| Formula | Symmetry | System | Functional | Remark | Result |
|---|---|---|---|---|---|
| hexagonal Re | P63/mmc, hexagonal | vacancy-trapped nitrogen, N neighboring 5 Re, incl. vacancy formation, μ_N from N2(g) | r2SCAN | not checked against measurements | solution energy (without zero-point energy) 2.42 eV; solution energy (with zero-point energy) 2.45 eV |
| cubic AlIn3As4 | P-43m, cubic | Au at the Al position, chemically ordered alloy, elemental reservoirs (Δμ_i = 0 for all species) | HSE06 | a lower state may be missing; not checked against measurements | formation energy with Fermi level at valence band top (charge +1) 2.69 eV; formation energy with Fermi level at valence band top (charge 0) 2.85 eV |
| O at the coincidence interface of Cu(111) with two sheets of 2H-MoS2 | - | substituting on the most open Cu site, one solute atom per 1.04 nm², matched at 19:12 surface cells, rotated by 6.6°, MoS2 strained by -0.2% and -0.2% | r2SCAN+rVV10 | not checked against measurements; an idealized interface, with no sites tried inside the MoS2 | segregation energy from an interstitial site in bulk Cu (negative if bound) -0.90 eV |
| Ir(hfac)(CO)2 adsorbed on Ir(211) precovered with 5.5 H per nm² | - | 1.82 nm² cell, hfac: hexafluoroacetylacetonate | rev-vdW-DF2 | this method missed its lab check on clean surfaces; an adsorbed state may be short-lived | change in adsorption energy from the clean surface (positive if weaker) 1.31 eV |
| surface-hydroxylated (0001) α-Al2O3 (areal density of bridging OH = 15.3 nm⁻²) | - | Al atom (in C4H10AlO2; bonded to 2 O, and to 3 O of the surface) of the adsorbed product of the step O-AlMe(OiPr)* + H2O2 → O-Al(OMe)(OiPr)* + H2O (earlier: AlMe2(OiPr) monomer binds at O-H and loses Me as CH4), adsorption density 0.73 nm⁻² | r2SCAN+rVV10 | the product may have lower forms | shortest bond length Al-O 1.72 Å; longest bond length Al-O 1.78 Å; shortest bond length Al-O (to the surface) 1.77 Å; longest bond length Al-O (to the surface) 2.23 Å; height above the adsorbate-free surface's top heavy atom 1.3 Å |
| the gas-phase ligand exchange Al(N(CH3)2)3 + Si2H6 → AlH(N(CH3)2)2 + CH3N(CH3)SiH2SiH3 | - | - | ωB97M-V//ωB97X-D3(BJ) | not checked against measurements; the saddle lies below the separated products | activation enthalpy at 298 K (from separated reactants, singlet path) 13.3 kJ/mol |
| O vacancy–NH complex near the amorphous SiO2/amorphous InGaZnO4 interface (model 2) | - | a-InGaZnO4 side of interface 1, d = 6.6 Å | HSE06 | one site in one model; a nearby site is lower; a lower state of another sort isn't counted; a lower structure may be missing; the passivant doesn't stay bonded at the defect; its depth differs with its charge; not checked against measurements | binding energy (positive if bound) relative to a free NH radical (charge +2 before and after) 2.65 eV; binding energy (positive if bound) relative to a free NH radical (Fermi level at the VBM of amorphous InGaZnO4) 2.65 eV |
| TaBr5* on TaSi2(10-12) (Si-terminated) with 6.5 I per nm² pre-adsorbed | - | lateral cell area: 1.53 nm² | optB88-vdW//rev-vdW-DF2 | the same calculation in rev-vdW-DF2 missed its lab check on clean surfaces; the surface itself rearranges; an adsorbed state may be short-lived; the search may have missed a lower arrangement of the layer; the clean surface was searched harder than the layer; it binds differently on the clean surface | change in adsorption energy from the clean surface (positive if weaker) 1.23 eV |
| vapor-phase ligand metathesis of TiHCl3 with BH3 giving TiH2Cl2 and BH2Cl | - | - | collision-limit rate theory on ωB97M-V//ωB97X-D3(BJ) | not checked against measurements; no saddle was found, and the real rate may be far lower; the pair may be trapped as a complex | log10 of an upper bound on the reaction probability per collision (100 °C, high-pressure limit) -11.7; log10 of an upper bound on the reaction probability per collision (200 °C, high-pressure limit) -9.0; log10 of an upper bound on the reaction probability per collision (300 °C, high-pressure limit) -7.3; log10 of an upper bound on the reaction probability per collision (400 °C, high-pressure limit) -6.0 |
| transition state 3 for aqueous-phase rupture of the Si–N bond by NH3 in a Si(NHSiH3)3-NH2 cluster representing silicon nitride | - | 3 further explicit waters, etchant at 1 mol/L, associative path; at this point: Si-N forms | B3LYP-D4/C-PCM | - | Si-N distance (bond to the leaving group) 2.025 Å; magnitude of the imaginary frequency 70 cm-1; Si-N distance (forming bond) 2.794 Å; angle between the forming bond and the bond to the leaving group 82 degrees |
| beta-Ga2O3 | - | complex formed by Be at the Ga position and S at the O position, charge 0, spin 1/2, on the Ga site with 4 O at a mean 1.84 Å and the O site with 3 Ga at a mean 1.91 Å, about Cs symmetry, nucleus: O with 1 Be at 1.61 Å and 2 Ga at 1.84 to 1.93 Å, 2.81 Å from the atom with the most spin, mean of 2 alike | r2SCAN on HSE06 geometries | this charge is never the stable one; in a test radical the isotropic part was over 25% off the all-electron value | isotropic ¹⁷O hyperfine coupling a -12.8 MHz; axial ¹⁷O hyperfine coupling b (A∥ = a + 2b) -10.1 MHz |
| clean InP(110) | - | neutral Sb atom on P's site, 1.47 nm² cell | r2SCAN+rVV10 | - | Bader charge of the Sb atom (in the top atomic layer) -0.39 e; Bader charge of the Sb atom (in the second atomic layer) -0.57 e; Bader charge of the Sb atom (in the third atomic layer) -0.61 e; Bader charge of the Sb atom (in the fourth atomic layer) -0.58 e; Bader charge of the Sb atom (in the sixth atomic layer) -0.59 e |
| solution-phase reaction Si(OH)3(OSi(OSiH3)3) + H3PO4 = Si(OH)3(OP(O)(OH)2) + Si(OH)(OSiH3)3 (as written, in water) | - | solutes in molecular (undissociated) form, 1 M in pure water, implicit solvation only | ωB97M-V/SMD//B3LYP-D4 | checked against only a few measurements | Gibbs energy of reaction at 25 °C 12.0 kJ/mol; electronic energy of reaction 18.5 kJ/mol |
| gaseous Ir(N2) | - | name: (dinitrogen)iridium | binary-encounter-Bethe (BEB) theory on G0W0 levels//ωB97X-D3(BJ) | not checked against measurements | peak total electron-impact ionization cross section 11.3 Å²; electron energy at the peak of the ionization cross section 70 eV |
| (110) facet of CuBr | - | reaction Cu(py)2* + Br* → Cu vacancy + CuBr(py)2(g) (py = pyridine) at a top Cu atom (originally bonded to 3 Br), A = 1.78 nm² per surface cell | HSE06-D3(BJ)//r2SCAN+rVV10 | not checked against measurements; the whole slab distorted, so it may not be the real surface | desorption energy of the etch product 2.26 eV |
| elementary step SiHCl3* → SiCl3* + H* on the Si termination of tetragonal MoSi2(112) at 19.4 nm⁻² Mo precoverage | - | lateral cell area: 1.24 nm² | r2SCAN+rVV10//rev-vdW-DF2 | the same calculation in rev-vdW-DF2 missed its lab check on clean surfaces' barriers; the path may rise further; only an estimate, as no saddle converged; further bonds break past the saddle | energy of the transition state relative to the gas-phase reactant -1.06 eV |